Within r²SCAN+rVV10, Sn<sub>3</sub>O<sub>2</sub>F<sub>2</sub> (Pbcn) is found to have a mass density of 5.85 g/cm³ and a cohesive energy of 4.40 eV per atom.
Within r2SCAN, ordered Mg<sub>0.5</sub>Zn<sub>0.5</sub>As (Pca2<sub>1</sub>) is found to have a mass density of 4.81 g/cm³, a ΔE vs. competing phases of 83 meV/atom and a cohesive energy of 2.61 eV per atom.
In<sub>2</sub>MgS<sub>4</sub> (Pnma) was studied in r2SCAN, where its mass density equals 4.06 g/cm³, its ΔE vs. competing phases equals 62 meV/atom and its cohesive energy equals 3.59 eV per atom. As measured, In2MgS4 (spinel, Fd-3m) has a density of 4.132 g/cm³ (X-ray density).
ZnAg<sub>2</sub>SiS<sub>4</sub> (Pc) was studied in r2SCAN, where its mass density equals 4.36 g/cm³, its ΔE vs. competing phases equals -16 meV/atom and its cohesive energy equals 3.56 eV per atom. In the lab, ZnAg2SiS4 (Pc) shows a density of 4.366 g/cm³ (monoclinic, calculated from X-ray cell).
ordered TlGaSe<sub>0.5</sub>S<sub>1.5</sub> (C2/c) was studied in r2SCAN, where its mass density equals 5.76 g/cm³, its ΔE vs. competing phases equals 10 meV/atom and its cohesive energy equals 3.40 eV per atom.
Within r²SCAN+rVV10, Ge (Cmcm) is found to have a mass density of 4.95 g/cm³, a ΔE vs. competing phases of 115 meV/atom and a cohesive energy of 3.95 eV per atom. Experiment gives Ge (diamond cubic, Fd-3m) a density of 5.35 g/cm³ (given as specific gravity). Experiment gives Ge (diamond, Fd-3m) a cohesive energy of 3.85 eV per atom (0 K).
Ga<sub>2</sub>MgTe<sub>4</sub> (I-4) was studied in r2SCAN, where its mass density equals 4.89 g/cm³, its ΔE vs. competing phases equals -7 meV/atom and its cohesive energy equals 2.95 eV per atom.
Within r2SCAN, Pt<sub>3</sub>Ni<sub>5</sub> (R-3m) is found to have a mass density of 14.31 g/cm³, a ΔE vs. competing phases of 25 meV/atom, a cohesive energy of 5.12 eV per atom and an electronic DOS g(E<sub>F</sub>) of 0.68 per eV per atom.
Within r2SCAN, IrTaSi (Pnma) is found to have a mass density of 15.14 g/cm³, a ΔE vs. competing phases of -172 meV/atom, a cohesive energy of 7.46 eV per atom and an electronic DOS g(E<sub>F</sub>) of 0.17 per eV per atom.
Nb<sub>2</sub>Sb<sub>3</sub>S<sub>4</sub> (P-1) was studied in r²SCAN+D4, where its mass density equals 5.26 g/cm³, its ΔE vs. competing phases equals 44 meV/atom and its electronic DOS g(E<sub>F</sub>) equals 0.26 per eV per atom.
Within r2SCAN, AgSr<sub>4</sub>O<sub>6</sub> (C2/c) is found to have a mass density of 5.51 g/cm³ and a cohesive energy of 4.67 eV per atom.
ordered CsSbTe<sub>0.25</sub>S<sub>1.75</sub> (P-1) was studied in r²SCAN+rVV10, where its mass density equals 4.25 g/cm³, its ΔE vs. competing phases equals 13 meV/atom and its cohesive energy equals 3.25 eV per atom.
AgCs<sub>5</sub>P<sub>2</sub> (P6<sub>3</sub>/mmc) was studied in r2SCAN, where its mass density equals 4.19 g/cm³, its ΔE vs. competing phases equals -7 meV/atom and its cohesive energy equals 2.00 eV per atom.
Within r2SCAN, Bi<sub>12</sub>Au<sub>12</sub>Ba<sub>11</sub> (P6<sub>3</sub>22) is found to have a mass density of 8.90 g/cm³, a cohesive energy of 3.45 eV per atom and an electronic DOS g(E<sub>F</sub>) of 0.10 per eV per atom.
Within r2SCAN, PdHg2 (P4/mmm) is found to have a mass density of 12.61 g/cm³, a ΔE vs. competing phases of -8 meV/atom, a cohesive energy of 1.86 eV per atom and an electronic DOS g(E<sub>F</sub>) of 0.39 per eV per atom.
Pt<sub>4</sub>Ni<sub>2</sub>Co<sub>3</sub> (C2/m) was studied in r2SCAN, where its mass density equals 15.18 g/cm³, its ΔE vs. competing phases equals 57 meV/atom, its cohesive energy equals 5.21 eV per atom and its electronic DOS g(E<sub>F</sub>) equals 0.87 per eV per atom.